[r²SCAN+rVV10//rev-vdW-DF2] the reaction Ir(acac)(CO)2* → Ir(CO)2* + acac* on Ir(211) precovered with 7.7 CO per nm², 1.82 nm² cell, acac: acetylacetonate (remark: the same calculation in rev-vdW-DF2 missed its lab check on clean surfaces' barriers; an adsorbed state may be short-lived; it may split as it lands): activation barrier relative to the adsorbed reactant = 0.26 eV
[rev-vdW-DF2] the reaction Rh(MeCp)(chd)* → Rh(chd)* + (MeCp)* on Rh(111) precovered with 5.7 NH per nm², 1.57 nm² cell, chd: 1,3-cyclohexadiene (remark: this method missed its lab check on clean surfaces' barriers; the barrier may be far too high, as the path may not begin at the reactant's lowest pose; DFT didn't follow the whole path): activation barrier relative to the adsorbed reactant = 1.51 eV, saddle-point energy with respect to the gaseous reactant = 0.66 eV
[optB88-vdW//rev-vdW-DF2] reaction Ru(CH2CHCH2)2(cod)* → Ru(CH2CHCH2)(CH2CCH2)(cod)* + H* on Ru(0001) precovered with 1.9 CH2CHCH2 per nm², 1.59 nm² cell, cod: 1,5-cyclooctadiene (remark: the same calculation in rev-vdW-DF2 missed its lab check on clean surfaces' barriers): activation barrier relative to the adsorbed reactant = 0.83 eV
[rev-vdW-DF2] N2H4* dissociation to 2 NH2* on Mo(110) pre-covered with 5.3 Cl atoms/nm², periodic surface cell of 1.12 square nanometres (remark: this method missed its lab check on clean surfaces' barriers; the layer rearranges into a higher form than its reference, and a lower one may exist): activation barrier relative to the adsorbed reactant = 0.27 eV, ETS − E(separately adsorbed products) = 2.56 eV, transition-state energy relative to that on the clean surface, both referenced to the gas phase = 0.26 eV